{"compound": "corundum (aluminum(III) oxide)", "system": "Ca_{Al}, -1 charge state, 1 × 10²⁰ defects per cm³, excluding phonon scattering by free carriers", "method": "HSE06 (partly with r²SCAN force constants) + T-matrix and Boltzmann transport", "remark": "the same calculation in r2SCAN missed its lab check on dopants that give free carriers; the defect's scattering is probably a little low", "lattice thermal conductivity perpendicular to the c axis at room temperature [W/mK]": 30.2, "lattice thermal conductivity along the c axis at room temperature [W/mK]": 30.4}
{"compound": "gaseous SeBr4", "system": "name: selenium tetrabromide", "method": "CCSD(T)//ωB97X-D3(BJ)", "remark": "not checked against measurements", "vertical ionization potential [eV]": 9.42, "adiabatic ionisation energy to the rearranged cation [eV]": 8.58, "vertical EA [eV]": 2.41, "electron affinity E(optimized neutral) − E(optimized anion) [eV]": 3.72, "VDE (anion) [eV]": 4.44}
{"compound": "(111) surface of TiN with a full oxygen overlayer where the next nitrogen layer would lie and hydrogen on every third oxygen atom", "system": "adsorbed atomic N, adsorbed at an areal density of 1.08/nm²", "method": "r²SCAN on r²SCAN+rVV10 geometries", "remark": "an idealized termination; a bond of the surface opens", "Φ_(surface+adsorbate) [eV]": 3.81}
{"compound": "lone Ni adatom on a coherently strained 2 ML Ni overlayer on Cu(100)", "method": "DFT (PBEsol)", "remark": "the added element's arrangement is assumed", "adatom–Ni bond length (shortest) at the lowest-barrier diffusion transition state [Å]": 2.17, "perpendicular height at the transition state for the most favourable hop, referenced to the clean surface's highest atom [Å]": 1.59, "Bader charge at the saddle point of the lowest-barrier hop [e]": 0.07, "size of the adatom's Hirshfeld spin moment at the activated state of the easiest hop [Bohr magnetons]": 0.88}
{"compound": "H interstitial in amorphous In-Ga-Zn-O (In:Ga:Zn = 2:1:1)", "system": "171-atom model no. 6, E_F = E_CBM, chemical potential from ½H2", "method": "HSE06 (relaxed in HSE06)", "remark": "a learned potential made the glass; the activation energy is too high, to judge by measurements", "ΔE_f(min) + ΔE_m(long-range) for charge state +1 [eV]": 0.16}
{"compound": "bare (111)-oriented palladium surface", "system": "surface Pd atom (bonded to 9 Pd, and to Cl and Mo of the adsorbate; 0.1 Å above the adsorbate-free surface's top heavy atom) beside the adsorbed product of the step MoO2Cl2 → MoO2Cl* + Cl*, adsorbed at an areal density of 0.95/nm²", "method": "r²SCAN ΔSCF on r²SCAN+rVV10 geometries", "remark": "its lab check passed, but had no case like this; the product may have lower forms", "Pd 3d5/2 BE (vs. E_F, one-point calibration to experiment) [eV]": 335.26, "XPS chemical shift of Pd 3d5/2 from the substrate component [eV]": 0.17, "Pd 3d5/2 core-level shift excluding final-state screening, relative to the same line of the substrate [eV]": -0.06, "final-state component of the Pd 3d5/2 CLS (referenced to the substrate line) [eV]": 0.23}
{"compound": "m-ZrO2 (111) slab in vacuum (P21/c, 5 cation layers)", "system": "4 H2O(ads) per side per cell, cell area 49 Å²", "method": "r²SCAN+rVV10", "remark": "the same calculation in HSE06 missed its lab check; sensitive to the arrangement of H; the k-mesh can miss a band edge", "E_vac − E_VBM(bulk) averaged over both surfaces [eV]": 6.41}
{"compound": "amorphous indium gallium zinc oxide with an atomic ratio of In:Ga:Zn = 1:2:1", "system": "O atom (bonded to 3 Ga; 3.52 Å from the defect) at an O vacancy holding one H (charge +1; as H on metal; the missing O was bonded to 1 In, 2 Ga and 1 Zn; nearest metals Ga at 1.8 Å, Ga at 2.1 Å, In at 2.2 Å, Zn at 2.4 Å and Zn at 3.6 Å)", "method": "LAK on r²SCAN geometries", "remark": "such values missed their lab check; a learned potential made the glass", "C_Q(¹⁷O) [MHz]": 5.43}
{"compound": "otherwise Cl-covered Ge(001)-2×1", "system": "reaction SiCl2(g) → SiCl2* (addition to dangling bonds; the Si atom bridges the two sites) at the two atoms of one dimer (bare Ge and bare Ge), 2.56 nm² cell", "method": "HSE06-D3(BJ)//r²SCAN+rVV10", "remark": "not checked against measurements", "product energy referenced to the separated reactants [eV]": -2.20}
{"compound": "amorphous SiO2 with one OH group to six Si (modelled as Si36O75H6)", "system": "reaction Si-O + H2 → Si-H + H-O of one molecule with one Si-O bond, at one 1.61 Å bond picked as typical, with the attacked Si bonded to 4 O, and the leaving O to 2 Si at an angle of 157° to the bond, at the transition state", "method": "r²SCAN+rVV10", "remark": "the glass is a bond-switching model", "ν_imag (rest of the glass frozen) [cm^-1]": 829, "Si–O distance (attacked atom to leaving atom) [Å]": 1.89, "distance between the attacked Si and the attacking H of the molecule [Å]": 1.62, "distance d(H–H) between the molecule's attacking atom and the atom being transferred [Å]": 1.15, "r(leaving O···transferred H) [Å]": 1.11}
{"compound": "amorphous InGaZnO4 with a low mass density of 4.75 g cm⁻³", "system": "O atom (bonded to 2 In and 1 Ga; 3.69 Å from the defect) at an O vacancy holding one H (charge +1; as H on metal; the missing O was bonded to 3 In; nearest metals In at 1.9 Å, In at 2.1 Å, In at 2.1 Å, Zn at 3.2 Å and Zn at 3.4 Å)", "method": "HSE06 on r²SCAN geometries", "remark": "such values missed their lab check; a learned potential made the glass", "C_Q(¹⁷O) [MHz]": -4.16}
{"compound": "amorphous WO3 with 4.1 OH per nm² (a model of tungsten's native oxide)", "system": "reaction O-H* + MoCl5 → O-MoCl4* + HCl at a full inhibitor layer of butanethiol (bound by BuSH + OH* → C4H9S* + H2O; 4.1 per nm²), less one molecule per cell,, 1.46 nm² cell", "method": "r²SCAN+rVV10", "remark": "not checked against measurements; a structure isn't fully relaxed; one patch of a glass that a learned potential made", "reaction energy from the separated reactants to the separated products [eV]": 0.47}
{"compound": "gaseous NbI3", "system": "at 10 Pa with 100 Pa N2 as the bath gas", "method": "unimolecular rate theory on PBE0-D3(BJ)", "remark": "the same calculation in ωB97M-V missed its lab check on main-group rates", "log10 of an upper bound on the total one-step unimolecular decomposition rate in s⁻¹ at 100 °C": -25.6, "log10 of an upper bound on the total one-step unimolecular decomposition rate in s⁻¹ at 200 °C": -17.6, "log10 of an upper bound on the total one-step unimolecular decomposition rate in s⁻¹ at 300 °C": -12.5, "log10 of an upper bound on the total one-step unimolecular decomposition rate in s⁻¹ at 400 °C": -9.0, "temperature at which the upper bound on the total single-step unimolecular decomposition rate constant reaches 0.01 s⁻¹ [°C]": 780}
{"compound": "gaseous Ti(C5Me5)", "system": "name: (pentamethylcyclopentadienyl)titanium", "method": "B2GP-PLYP-D3(BJ)//ωB97X-D3(BJ)", "remark": "not checked against measurements; a ground state's spin is unsure", "vertical ionization potential [eV]": 5.22, "adiabatic ionization energy (AIE) [eV]": 5.17, "electron affinity E(optimized neutral) − E(optimized anion) [eV]": 0.45, "VDE (anion) [eV]": 0.45}
{"compound": "pentamolybdenum trisilicide", "space_group": "I4/mcm", "system": "Mo-rich by 0.2 at.%", "method": "PBEsol + transition-state theory with r²SCAN vibrations", "remark": "the same calculation in r2SCAN missed its lab check on diffusion in compounds; a lower path may exist", "Arrhenius activation energy of the basal-plane mass-transport diffusion coefficient of Mo (not the tracer coefficient) at 300 °C [eV]": 4.98, "log10 of the mass-transport (not tracer) diffusion coefficient of Mo in cm²/s at 100 °C in the basal plane": -69.8, "log10 of the mass-transport (not tracer) diffusion coefficient of Mo in cm²/s at 300 °C in the basal plane": -46.7, "log10 of the mass-transport (not tracer) diffusion coefficient of Mo in cm²/s at 400 °C in the basal plane": -40.1}
{"compound": "the gas-phase ion-pair formation e⁻ + InMe2(OiPr) → InMe2⁺ + OiPr⁻ + e⁻", "method": "CCSD(T)//ωB97X-D3(BJ)", "remark": "not checked against measurements", "thermochemical threshold E_th(0 K) [eV]": 7.63}
{"compound": "near-interfacial V_O defect with one N atom added, a-SiO2 on a-InGaZnO4, model #2", "system": "in the amorphous InGaZnO4, 1.2 Å away from interface 1", "method": "hybrid DFT (HSE06)", "remark": "one site in one model", "net spin magnetic moment in charge state +1 [Bohr magnetons]": 0.00, "minimum bond length at the N atom (N–O bond), charge state +1 [Å]": 1.5, "q_IAO(N), charge state +1 [e]": -0.90}
{"compound": "gas-phase reaction CH3CH2CH2CH3 → CH3CH2CH2 + CH3", "method": "rev-vdW-DF2//PBE0-D3(BJ)", "remark": "not checked against measurements", "molar reaction enthalpy at 298 K [kJ mol⁻¹]": 366.7}
{"compound": "the gas-phase dissociative electron attachment e⁻ + AlMe2(iBu) → AlMe2 + iBu⁻", "method": "B2GP-PLYP-D3(BJ)//ωB97X-D3(BJ)", "remark": "not checked against measurements", "thermochemical threshold E_th(0 K) [eV]": 3.31}
{"compound": "amorphous SiO2 with 4.1 OH/nm²", "system": "reaction O-H* + MoO2Cl2 → O-MoO2Cl* + HCl at a full inhibitor layer of HCOOH (bound by HCOOH + OH* → CHO2* + H2O; 4.1 per nm²), less one molecule per cell,, A = 1.45 nm², P = 10 Pa", "method": "transition-state theory on rev-vdW-DF2//r²SCAN+rVV10", "remark": "not checked against measurements; one patch of a glass that a learned potential made; the slab has a lower form; with estimated vibrations", "activation energy for reaction out of the adsorbed state from the Arrhenius equation at 400 °C [eV]": 1.30, "lg(k/s⁻¹) for the reaction starting from the adsorbed state, 400 °C": 3.5, "log10(k_−1/s⁻¹) for the reverse step at 400 °C": 9.3, "activation energy from the local Arrhenius slope for gaseous product desorption at 400 °C [eV]": 0.37, "log10(k_des/s⁻¹) of the gaseous product at 400 °C": 13.0, "log10 of the reaction probability at 400 °C": -8.2}
{"compound": "reaction Co(tmeda)Cl2* + SiI3* → Co(tmeda)Cl* + SiClI3* on Co/Si-terminated CoSi(100)", "system": "tmeda: tetramethylethylenediamine", "method": "harmonic transition-state theory on rev-vdW-DF2", "remark": "this method missed its lab check on barriers; close to its periodic image, so may depend on the cell's size; the barrier may be too low, as DFT didn't follow the whole path; the barrier may be far too high, as the path may not begin at the reactant's lowest pose", "log10(k_f/s⁻¹) at 200 °C, per site at unit coverages": -6.3, "log10(k_f/s⁻¹) at 300 °C, per site at unit coverages": -2.7, "log10(k_f/s⁻¹) at 400 °C, per site at unit coverages": -0.3}
{"compound": "quicksilver", "space_group": "Im-3m", "system": "after r2SCAN structural relaxation", "method": "r²SCAN + Boltzmann transport with a constant mean free path", "remark": "not checked against measurements; the lattice has imaginary phonons at 295 K in one or more functionals", "three-axis-averaged transverse orbital Δρ/ρ(0) at Bℓ = 100 T nm (ℓ the mean free path) [%]": 0.89, "three-axis-averaged transverse orbital Δρ/ρ(0) at Bℓ = 1000 T nm (ℓ the mean free path) [%]": 41, "orbital Δρ/ρ (B ∥ I, three-axis average, Bℓ = 100 T nm) [%]": 0.40, "orbital Δρ/ρ (B ∥ I, three-axis average, Bℓ = 1000 T nm) [%]": 15}
{"compound": "rhodium aluminide", "space_group": "Pm-3m", "system": "randomly placed Al atoms on Rh sites, Rh-site fraction 24%, overall site fraction 11.8/100, no phonons, direction-averaged", "method": "LDA + Kubo-Greenwood on PBEsol geometries", "remark": "not checked against measurements; a cell changed shape, which a film might not allow", "residual resistivity ρ_0 [μΩ·cm]": 94.8, "ratio of residual resistivity ρ_0 to defect content [μΩ cm per % of sites]": 8.0}
{"compound": "the reaction AlH(N(CH3)3)* → AlH* + N(CH3)3* on Al-terminated Al3Ta(110)", "method": "harmonic transition-state theory on rev-vdW-DF2", "remark": "this method missed its lab check on barriers", "log10 of the forward rate constant in s⁻¹ at 200 °C": 6.2, "log10 of the forward rate constant in s⁻¹ at 300 °C": 7.5, "log10 of the forward rate constant in s⁻¹ at 400 °C": 8.4, "log10 k_b (s⁻¹ per site, unit coverages) at 300 °C": 8.1}
{"compound": "hydroxyl-covered β-Ga2O3(010) (terminal OH: 5.8/nm², bridging OH: 5.8/nm²) after an uptake of 5.8 HCl/nm²", "system": "cell area 1.37 nm²", "method": "r²SCAN+rVV10", "remark": "a rebuilt layer, which a real surface needn't reach", "vacuum potential energy step change from the unmodified surface, relative to the deep-slab potential [eV]": 0.29}
{"compound": "added Ag atom in a-Na2Si2O5", "system": "net charge -1, Fermi energy at midgap, cell average over ground-state sites", "method": "DD-PBE0 on r²SCAN geometries", "remark": "not checked against measurements; a learned potential made the glass", "dissolution energy with respect to a free Ag atom [eV]": 2.29}
{"compound": "C54 TiSi2", "space_group": "Fddd", "system": "interstitial B, in the lowest form on its migration path", "method": "DFT (PBEsol)", "remark": "not checked against measurements", "relaxation volume ΔV_rel [Å^3]": 4.5}
{"compound": "gaseous GePhCl3⁻", "system": "doublet, anion of: trichloro(phenyl)germane", "method": "ωB97X-D3(BJ)", "Ge–C distance (center to ligand) [Å]": 1.982, "smallest germanium–chlorine internuclear separation (central atom to ligand) [Å]": 2.221, "longest Ge–Cl distance from the central atom to a ligand [Å]": 2.375, "smallest C–Ge–Cl valence angle [degrees]": 98, "∠(C–Ge–Cl)_max [degrees]": 101, "narrowest Cl–Ge–Cl angle [degrees]": 98}
{"compound": "Hf0.5Zr0.5O2 (orthorhombic, (100) orientation) on Al2O3 (amorphous)", "system": "Al atom (bonded to 6 O at 1.88 to 2.13 Å; 4.5 Å into the amorphous Al2O3 from the interface) in a stack", "method": "hybrid DFT (HSE06)", "remark": "one small model of the interface; the alloy is an ordered stand-in", "ground-state intrinsic atomic orbital (IAO) charge on the aluminum atom [e]": 1.28}
{"compound": "gas-phase reaction IrCp(CO)2 + NH3 → Ir(NH2)(CO)2 + CpH", "method": "CCSD(T)//PBE0-D3(BJ)", "remark": "not checked against measurements", "enthalpy change of the reaction at 298 K [kJ mol⁻¹]": 154.6}
{"compound": "single gas-phase pair of neutral Y and Tc atoms", "system": "zero of energy at infinitely separated atoms, lowest electronic state obtained", "method": "scalar-relativistic MP2", "remark": "not checked against measurements", "pair potential V(r) at r = 0.4 Å [eV]": 4887.6, "pair potential V(r) at r = 0.45 Å [eV]": 3442.9, "pair potential V(r) at r = 0.5 Å [eV]": 2463.7, "pair potential V(r) at r = 0.7 Å [eV]": 820.6, "pair potential V(r) at r = 0.8 Å [eV]": 502.9, "pair potential V(r) at r = 0.9 Å [eV]": 304.9}
{"compound": "CsCl-type AuCd", "system": "after r2SCAN structural relaxation", "method": "r²SCAN+SOC + Boltzmann transport with a constant relaxation time", "remark": "the same calculation in r2SCAN missed its lab check on Hall coefficients for a constant mean free path; the lattice has imaginary phonons at 295 K in one or more functionals; the mean Hall coefficient's sign depends on the scattering that is assumed", "ordinary Hall effect (OHE) coefficient at 295 K (weak field, negative for electrons) [×10⁻¹⁰ m³/C]": -0.086}